Computed values

We ran r²SCAN on Nb₂V₃P₂ [C2/m, no. 12] and found that its unscreened Drude plasma frequency ħω_p is 3.25 eV, its lowest of the three principal unscreened plasma energies is 3.05 eV, its lowest plasmon energy ħω_pl is 21.47 eV, its plasmonic figure of merit −ε′/ε″ at 633 nm is 0.01, its percentage of solar radiation absorbed by an opaque slab is 41 % and its VLT (10 nm film) is 20 %.
When BiP [C2/m] is calculated with r²SCAN+rVV10, the unscreened Drude plasma frequency ħω_p is 4.55 eV, the lowest of the three principal unscreened plasma energies is 0.75 eV, the lowest plasmon energy ħω_pl is 15.70 eV, the percentage of solar radiation absorbed by an opaque slab is 44 %, the VLT (10 nm film) is 23 % and the width of the energy range where the principal components of Re ε differ in sign is 1.30 eV.
When Mn₃Cu₄Ge₂ [P6̄2m, no. 189] is calculated with r²SCAN, the unscreened Drude plasma frequency ħω_p is 4.00 eV, the lowest of the three principal unscreened plasma energies is 3.81 eV, the lowest plasmon energy ħω_pl is 14.64 eV, the plasmonic figure of merit −ε′/ε″ at 633 nm is 0.25, the percentage of solar radiation absorbed by an opaque slab is 39 % and the VLT (10 nm film) is 26 %.
We ran r²SCAN on Zr4NiPt [I422] and found that its unscreened Drude plasma frequency ħω_p is 2.74 eV, its lowest of the three principal unscreened plasma energies is 2.68 eV, its lowest plasmon energy ħω_pl is 16.25 eV, its plasmonic figure of merit −ε′/ε″ at 633 nm is 0.32, its percentage of solar radiation absorbed by an opaque slab is 35 % and its VLT (10 nm film) is 22 %.
We ran r²SCAN on TaNiPt₄ [Cmmm, no. 65] and found that its unscreened Drude plasma frequency ħω_p is 4.73 eV, its lowest of the three principal unscreened plasma energies is 3.31 eV, its lowest plasmon energy ħω_pl is 13.59 eV, its plasmonic figure of merit −ε′/ε″ at 633 nm is 0.16, its percentage of solar radiation absorbed by an opaque slab is 37 % and its VLT (10 nm film) is 15 %.
When Sc2CuZn [P4/mmm] is calculated with r²SCAN, the unscreened Drude plasma frequency ħω_p is 4.67 eV, the lowest of the three principal unscreened plasma energies is 4.53 eV, the lowest plasmon energy ħω_pl is 13.13 eV, the plasmonic figure of merit −ε′/ε″ at 633 nm is 0.03, the percentage of solar radiation absorbed by an opaque slab is 46 % and the VLT (10 nm film) is 40 %.
When Hf₂CBi₂ [R3̄m, no. 166] is calculated with r²SCAN+rVV10, the unscreened Drude plasma frequency ħω_p is 5.78 eV, the lowest of the three principal unscreened plasma energies is 1.61 eV, the lowest plasmon energy ħω_pl is 15.95 eV, the plasmonic figure of merit −ε′/ε″ at 633 nm is 0.17, the percentage of solar radiation absorbed by an opaque slab is 42 % and the VLT (10 nm film) is 24 %.
We ran r²SCAN on YC₂ [C2/m, no. 12] and found that its unscreened Drude plasma frequency ħω_p is 3.07 eV, its lowest of the three principal unscreened plasma energies is 1.92 eV, its lowest plasmon energy ħω_pl is 11.05 eV, its percentage of solar radiation absorbed by an opaque slab is 58 %, its VLT (10 nm film) is 45 % and its width of the energy range where the principal components of Re ε differ in sign is 0.00 eV.
We ran r²SCAN on Ca₈CuGa₂ [C2/m, no. 12] and found that its unscreened Drude plasma frequency ħω_p is 1.85 eV, its lowest of the three principal unscreened plasma energies is 1.54 eV, its lowest plasmon energy ħω_pl is 10.28 eV, its plasmonic figure of merit −ε′/ε″ at 633 nm is 0.44, its percentage of solar radiation absorbed by an opaque slab is 42 % and its VLT (10 nm film) is 37 %.
We ran r²SCAN on Sc₃SeS₂ [Immm, no. 71] and found that its unscreened Drude plasma frequency ħω_p is 5.25 eV, its lowest of the three principal unscreened plasma energies is 3.78 eV, its lowest plasmon energy ħω_pl is 2.71 eV, its plasmonic figure of merit −ε′/ε″ at 633 nm is 1.8, its percentage of solar radiation absorbed by an opaque slab is 32 % and its VLT (10 nm film) is 75 %.
When Hf₂FeCo [P4/mmm, no. 123] is calculated with r²SCAN, the unscreened Drude plasma frequency ħω_p is 4.90 eV, the lowest plasmon energy ħω_pl is 18.67 eV, the percentage of solar radiation absorbed by an opaque slab is 49 %, the VLT (10 nm film) is 23 %, the width of the energy range where the principal components of Re ε differ in sign is 0.00 eV and the avg. Im ε_inter for λ from 800 to 2500 nm is 15.
We ran r²SCAN on La2Pt8B [Amm2] and found that its unscreened Drude plasma frequency ħω_p is 3.36 eV, its lowest of the three principal unscreened plasma energies is 2.50 eV, its lowest plasmon energy ħω_pl is 13.13 eV, its plasmonic figure of merit −ε′/ε″ at 633 nm is 0.14, its percentage of solar radiation absorbed by an opaque slab is 39 % and its VLT (10 nm film) is 19 %.
We ran r²SCAN on MoRu₃ [Imm2, no. 44] and found that its unscreened Drude plasma frequency ħω_p is 6.84 eV, its lowest of the three principal unscreened plasma energies is 6.35 eV, its lowest plasmon energy ħω_pl is 10.95 eV, its percentage of solar radiation absorbed by an opaque slab is 30 %, its VLT (10 nm film) is 8 % and its width of the energy range where the principal components of Re ε differ in sign is 0.00 eV.
We ran r²SCAN on LaPt₂Al [Pnma, no. 62] and found that its unscreened Drude plasma frequency ħω_p is 3.26 eV, its lowest of the three principal unscreened plasma energies is 2.95 eV, its lowest plasmon energy ħω_pl is 12.27 eV, its percentage of solar radiation absorbed by an opaque slab is 43 %, its VLT (10 nm film) is 23 % and its width of the energy range where the principal components of Re ε differ in sign is 0.00 eV.
We ran r²SCAN on CoNi₅ [P4/mmm, no. 123] and found that its unscreened Drude plasma frequency ħω_p is 7.01 eV, its lowest of the three principal unscreened plasma energies is 6.53 eV, its lowest plasmon energy ħω_pl is 11.79 eV, its plasmonic figure of merit −ε′/ε″ at 633 nm is 0.53, its percentage of solar radiation absorbed by an opaque slab is 27 % and its VLT (10 nm film) is 17 %.
We ran r²SCAN on MgAg₂In₂ [Pmmn, no. 59] and found that its unscreened Drude plasma frequency ħω_p is 6.82 eV, its lowest of the three principal unscreened plasma energies is 5.63 eV, its lowest plasmon energy ħω_pl is 10.00 eV, its plasmonic figure of merit −ε′/ε″ at 633 nm is 0.34, its percentage of solar radiation absorbed by an opaque slab is 28 % and its VLT (10 nm film) is 16 %.
When ZrPd5 [Cmmm] is calculated with r²SCAN, the unscreened Drude plasma frequency ħω_p is 4.16 eV, the lowest of the three principal unscreened plasma energies is 3.72 eV, the lowest plasmon energy ħω_pl is 8.88 eV, the percentage of solar radiation absorbed by an opaque slab is 42 %, the VLT (10 nm film) is 14 % and the width of the energy range where the principal components of Re ε differ in sign is 0.00 eV.
We ran r²SCAN+rVV10 on BiRh₂Te₂ [P6₃/mmc, no. 194] and found that its unscreened Drude plasma frequency ħω_p is 4.28 eV, its lowest of the three principal unscreened plasma energies is 2.93 eV, its lowest plasmon energy ħω_pl is 18.51 eV, its plasmonic figure of merit −ε′/ε″ at 633 nm is 0.24, its percentage of solar radiation absorbed by an opaque slab is 39 % and its VLT (10 nm film) is 24 %.
When Zr₅As₂Te₄ [R3̄m, no. 166] is calculated with r²SCAN+rVV10, the unscreened Drude plasma frequency ħω_p is 2.00 eV, the lowest of the three principal unscreened plasma energies is 1.05 eV, the lowest plasmon energy ħω_pl is 17.92 eV, the percentage of solar radiation absorbed by an opaque slab is 48 %, the VLT (10 nm film) is 29 % and the width of the energy range where the principal components of Re ε differ in sign is 0.00 eV.
We ran r²SCAN on ScZrAuIn [P4mm] and found that its unscreened Drude plasma frequency ħω_p is 4.04 eV, its lowest of the three principal unscreened plasma energies is 3.93 eV, its lowest plasmon energy ħω_pl is 13.10 eV, its plasmonic figure of merit −ε′/ε″ at 633 nm is 0.00, its percentage of solar radiation absorbed by an opaque slab is 44 % and its VLT (10 nm film) is 33 %.
We ran r²SCAN on Sc₄NiGa [P2₁/m, no. 11] and found that its unscreened Drude plasma frequency ħω_p is 1.98 eV, its lowest of the three principal unscreened plasma energies is 1.83 eV, its lowest plasmon energy ħω_pl is 13.26 eV, its plasmonic figure of merit −ε′/ε″ at 633 nm is 0.02, its percentage of solar radiation absorbed by an opaque slab is 46 % and its VLT (10 nm film) is 30 %.
When ScPtZnAl [F4̄3m, no. 216] is calculated with r²SCAN, the unscreened Drude plasma frequency ħω_p is 4.30 eV, the lowest plasmon energy ħω_pl is 14.88 eV, the plasmonic figure of merit −ε′/ε″ at 633 nm is 0.44, the percentage of solar radiation absorbed by an opaque slab is 44 %, the VLT (10 nm film) is 33 % and the avg. Im ε_inter for λ from 800 to 2500 nm is 23.
When Y5AsSe4 [Immm] is calculated with r²SCAN, the unscreened Drude plasma frequency ħω_p is 5.67 eV, the lowest of the three principal unscreened plasma energies is 5.49 eV, the lowest plasmon energy ħω_pl is 2.24 eV, the transparency bandwidth above the plasmon resonance is 0.00 eV, the plasmonic figure of merit −ε′/ε″ at 633 nm is 1.5 and the percentage of solar radiation absorbed by an opaque slab is 38 %.
When LaIrPd₂Al₄ [R3̄m, no. 166] is calculated with r²SCAN, the unscreened Drude plasma frequency ħω_p is 4.16 eV, the lowest of the three principal unscreened plasma energies is 2.99 eV, the lowest plasmon energy ħω_pl is 15.87 eV, the plasmonic figure of merit −ε′/ε″ at 633 nm is 0.14, the percentage of solar radiation absorbed by an opaque slab is 44 % and the VLT (10 nm film) is 31 %.